First-principles data

According to r2SCAN-D4//ωB97X-D3(BJ), the gas-phase dissociative electron attachment e⁻ + Si(NH2)(OMe) → Si(OMe)⁻ + NH2 (remark: not checked against measurements) has a thermochemical onset at 0 K of 3.62 eV.
At the r2SCAN-D4//ωB97X-D3(BJ) level, F⁻ production by DEA to gas-phase GeHF with GeH as the neutral fragment (remark: not checked against measurements) shows a thermochemical onset at 0 K of 1.99 eV.
According to B2GP-PLYP-D3(BJ)//ωB97X-D3(BJ), the gas-phase reaction e + YCl$_2$(NCO) → NCO⁺ + YCl$_2$ + 2e (remark: not checked against measurements) has a thermochemical onset at 0 K of 17.09 eV.
According to r2SCAN-D4//ωB97X-D3(BJ), the gas-phase dissociative ionization e⁻ + WO2(OMe)2 → WO2(OMe) + OCH3⁺ (rearranged) + 2 e⁻ (remark: not checked against measurements) has a thermochemical onset at 0 K of 11.98 eV.
According to B2GP-PLYP-D3(BJ)//ωB97X-D3(BJ), the gas-phase EI fragmentation InF$_2$(OH) + e⁻ → [InF(OH)]⁺ + F + 2e⁻ (remark: not checked against measurements) has a thermochemical onset at 0 K of 12.76 eV.
According to B2GP-PLYP-D3(BJ)//ωB97X-D3(BJ), dissociative electron attachment to gas-phase TiF$_2$(OH)$_2$ producing TiF$_2$(OH)⁻ and OH (remark: not checked against measurements) has a thermochemical onset at 0 K of 3.97 eV.
According to CCSD(T)//ωB97X-D3(BJ), the gas-phase reaction e + Ir(N$_2$) → Ir⁺ + N$_2$ + 2e (remark: not checked against measurements; a large triples correction; a ground state's spin is unsure) has a thermochemical onset at 0 K of 9.59 eV.
At the PBE0-D3(BJ)//ωB97X-D3(BJ) level, the gas-phase ion-pair formation e⁻ + Ir(cod) → Ir⁻ + cod⁺ + e⁻ (cod: 1,5-cyclooctadiene) (remark: not checked against measurements) shows a thermochemical onset at 0 K of 10.23 eV.
According to PBE0-D3(BJ)//ωB97X-D3(BJ), the gas-phase dissociative ionization e⁻ + NH2I → NH2 + I⁺ + 2 e⁻ (remark: not checked against measurements) has a thermochemical onset at 0 K of 12.16 eV.
According to B2GP-PLYP-D3(BJ)//ωB97X-D3(BJ), the gas-phase dissociative electron attachment e⁻ + SiH2(SMe2) → SiH(SMe2)⁻ + H (remark: not checked against measurements) has a thermochemical onset at 0 K of 2.71 eV.
At the PBE0-D3(BJ)//ωB97X-D3(BJ) level, the gas-phase dissociative ionization e⁻ + HfMe(NMe2)2 → HfMe(NMe2)⁺ + NMe2 + 2 e⁻ (remark: not checked against measurements) shows a thermochemical onset at 0 K of 9.83 eV.
At the B2GP-PLYP-D3(BJ)//ωB97X-D3(BJ) level, VO⁻ formation by electron attachment to gas-phase VO$_2$ with loss of a neutral oxygen atom (remark: not checked against measurements; spin-contaminated) shows a thermochemical onset at 0 K of 4.79 eV.
At the r2SCAN-D4//ωB97X-D3(BJ) level, the gas-phase ion-pair formation e⁻ + NEt2 → NEt⁺ (rearranged) + C2H5⁻ + e⁻ (parent molecule: diethylaminyl radical) (remark: not checked against measurements) shows a thermochemical onset at 0 K of 10.22 eV.
At the ωB97M-V//ωB97X-D3(BJ) level, the gas-phase dissociative ionization e⁻ + Si(NMe2)2(NEtMe) → Si(NMe2)2 + NEtMe⁺ (rearranged) + 2 e⁻ (remark: not checked against measurements) shows a thermochemical onset at 0 K of 7.05 eV.
According to B2GP-PLYP-D3(BJ)//ωB97X-D3(BJ), the gas-phase dissociative ionization e⁻ + MeCHO → CH3CO⁺ + H + 2 e⁻ (parent molecule: acetaldehyde) (remark: this method's mean absolute error is over its lab check's limit) has a thermochemical onset at 0 K of 10.60 eV.
At the CCSD(T)//ωB97X-D3(BJ) level, the gas-phase ion-pair formation e⁻ + MoCpBr → MoCp⁺ + Br⁻ + e⁻ (remark: not checked against measurements) shows a thermochemical onset at 0 K of 7.30 eV.
According to r2SCAN-D4//ωB97X-D3(BJ), the gas-phase dipolar dissociation e⁻ + In(OAc) → In⁺ + OAc⁻ + e⁻ (remark: not checked against measurements) has a thermochemical onset at 0 K of 7.14 eV.
According to CCSD(T)//ωB97X-D3(BJ), the gas-phase dissociative ionization e⁻ + Zn(NMe2) → Zn⁺ + NMe2 + 2 e⁻ (remark: not checked against measurements) has a thermochemical onset at 0 K of 9.90 eV.
At the B2GP-PLYP-D3(BJ)//ωB97X-D3(BJ) level, the gas-phase ion-pair formation e⁻ + BMeCl2 → BMeCl⁺ + Cl⁻ + e⁻ (remark: not checked against measurements) shows a thermochemical onset at 0 K of 8.27 eV.
At the B2GP-PLYP-D3(BJ)//ωB97X-D3(BJ) level, the gas-phase ion-pair formation e⁻ + TaMeCl4 → TaCl4⁺ + CH3⁻ + e⁻ (remark: not checked against measurements) shows a thermochemical onset at 0 K of 9.46 eV.
At the r2SCAN-D4//ωB97X-D3(BJ) level, the gas-phase dissociative electron attachment e⁻ + BMe2(OtBu) → BMe(OtBu)⁻ + CH3 (remark: not checked against measurements) shows a thermochemical onset at 0 K of 3.96 eV.
According to PBE0-D3(BJ)//ωB97X-D3(BJ), F⁻ production by DEA to gas-phase WF(OH) with W(OH) as the neutral fragment (remark: not checked against measurements; a ground state's spin is unsure) has a thermochemical onset at 0 K of 3.01 eV.
At the B2GP-PLYP-D3(BJ)//ωB97X-D3(BJ) level, the ionizing electron–Al(GeH3)Cl2 collision in the gas phase that yields the AlCl2 cation, a neutral GeH3 fragment and 2 free electrons (remark: not checked against measurements) shows a thermochemical onset at 0 K of 10.78 eV.
At the PBE0-D3(BJ)//ωB97X-D3(BJ) level, the reaction CHF$_2$CHF(g) + e⁻ → CHF$_2$⁺(g) + CHF(g) + 2e⁻ (parent molecule: 1,2,2-trifluoroethyl radical) (remark: not checked against measurements) shows a thermochemical onset at 0 K of 12.74 eV.
According to ωB97M-V//ωB97X-D3(BJ), the gas-phase ion-pair formation e⁻ + InBr2I → InBr2⁺ + I⁻ + e⁻ (remark: not checked against measurements) has a thermochemical onset at 0 K of 7.40 eV.
According to ωB97M-V//ωB97X-D3(BJ), the gas-phase dissociative ionization e⁻ + NEtMe2 → CH3N(CH2)CH2CH3⁺ + H + 2 e⁻ (parent molecule: ethyldimethylamine) has a thermochemical onset at 0 K of 9.26 eV.
According to PBE0-D3(BJ)//ωB97X-D3(BJ), dissociative electron attachment to gas-phase MgBr(OH) producing MgBr⁻ and OH (remark: not checked against measurements) has a thermochemical onset at 0 K of 2.77 eV.
At the PBE0-D3(BJ)//ωB97X-D3(BJ) level, gas-phase negative ion formation via e⁻ + WClBr3 → WBr3 + Cl⁻ (remark: not checked against measurements) shows a thermochemical onset at 0 K of 0.38 eV.
According to r2SCAN-D4//ωB97X-D3(BJ), the reaction SiF(OH)$_2$(g) + e⁻ → SiF(OH)⁺(g) + OH(g) + 2e⁻ (remark: not checked against measurements) has a thermochemical onset at 0 K of 13.18 eV.
At the B2GP-PLYP-D3(BJ)//ωB97X-D3(BJ) level, the gas-phase dissociative electron attachment e⁻ + nBuNH2 → CH3CH2CH2CHNH2 + H⁻ (parent molecule: butylamine) (remark: not checked against measurements) shows a thermochemical onset at 0 K of 3.29 eV.
According to B2GP-PLYP-D3(BJ)//ωB97X-D3(BJ), dissociative electron attachment to gas-phase P(SiH$_3$)$_3$ producing P(SiH$_3$)$_2$⁻ and SiH$_3$ (remark: not checked against measurements) has a thermochemical onset at 0 K of 0.88 eV.
At the PBE0-D3(BJ)//ωB97X-D3(BJ) level, the gas-phase dissociative ionization e⁻ + ZrCl3(SMe) → ZrCl3⁺ + SMe + 2 e⁻ (remark: not checked against measurements) shows a thermochemical onset at 0 K of 11.35 eV.